Simulation summary

one V atom on free-standing graphene with a divacancy was studied in HSE06+rVV10 on r2SCAN+rVV10 geometries (remark: not checked against measurements; leaving the opening costs more), where its penetration barrier through the sheet from the landing site equals 0.71 eV. Within HSE06+rVV10 on r2SCAN+rVV10 geometries, single Sb atom on free-standing monolayer 1H-MoSe2 with a V_MoSe3 vacancy complex (one Mo and three neighbouring Se, cut from the upper face) (remark: not checked against measurements; leaving the opening costs more) is found to have an Ea for penetration of the sheet from above, from the landing site of 1.02 eV and an energy barrier for penetration through the sheet from below, measured from the landing site of 1.06 eV. Within HSE06+rVV10 on r2SCAN+rVV10 geometries, In adatom on free-standing 1L 1H-WSe2 with one top-face Se atom exchanged for O (remark: not checked against measurements) is found to have an Ea for penetration of the sheet from above, from the landing site of 5.52 eV and an energy barrier for penetration through the sheet from below, measured from the landing site of 5.02 eV. Within r2SCAN+rVV10, one Cu atom on free-standing monolayer h-BN with a single B vacancy, at 6% biaxial tension (remark: not checked against measurements; leaving the opening costs more) is found to have a penetration barrier through the sheet from the landing site of 0.22 eV. lone rhodium atom on a free-standing one-layer 1T-PtSe2 membrane with two Se vacancies, one in each face and as near each other as possible was studied in rev-vdW-DF2 on r2SCAN+rVV10 geometries (remark: not checked against measurements; leaving the opening costs more), where its penetration barrier through the sheet from the landing site equals 1.30 eV. Within RPBE on r2SCAN+rVV10 geometries, Y/1T-PtS2 monolayer with one upper-face S monovacancy (one Y atom, no substrate) (remark: not checked against measurements; a trap on the path costs more to leave; from below, a trap on the path costs more to leave) is found to have an Ea for penetration of the sheet from above, from the landing site of 1.28 eV and an energy barrier for penetration through the sheet from below, measured from the landing site of 0.93 eV. one Ta atom on a free-standing h-BN sheet, one layer thick, with a 21.8° grain boundary built from 5-7 dislocation cores with B-B bonds was studied in r2SCAN+rVV10 (remark: not checked against measurements), where its Ea for penetration of the sheet from above, from the landing site equals 2.06 eV and its energy barrier for penetration through the sheet from below, measured from the landing site equals 2.06 eV. single Ta atom on freestanding pristine monolayer 1T-HfS2 was studied in rev-vdW-DF2 on r2SCAN+rVV10 geometries (remark: not checked against measurements; may not be converged), where its penetration barrier through the sheet from the landing site equals 2.35 eV.